r2SCAN gives the Ru(Ge) alloy at 800 K an intergranular segregation free energy of -0.711 eV, a minimum segregation energy of -0.910 eV and an excess volume per solute atom of 0.906 Å3.